DFT results

According to r²SCAN on HSE06 geometries, S on P's site next to a vacancy of Ga in zinc-blende GaP (F-43m) (charge 0, spin 1, about C3v symmetry, nucleus: P with 3 Ga at 2.34 to 2.36 Å, with the most spin, mean of 3 alike) (remark: the isotropic part lacks core polarization) has an isotropic ³¹P hyperfine coupling constant of 255 MHz and a ³¹P dipolar HFC A_dip (A∥ = A_iso + 2A_dip) of 70.5 MHz.
At the HSE level, a pair made of an indium-site vacancy and a selenium substitutional on phosphorus in zinc-blende indium phosphide (charge -1, spin 1/2, about Cs symmetry, nucleus: P with 4 In at 2.56 to 2.58 Å, 4.06 Å from the atom with the most spin, mean of 2 alike) (remark: the isotropic part lacks core polarization) shows an isotropic ³¹P hyperfine coupling constant of 33.1 MHz and a ³¹P dipolar HFC A_dip (A∥ = A_iso + 2A_dip) of 15.7 MHz.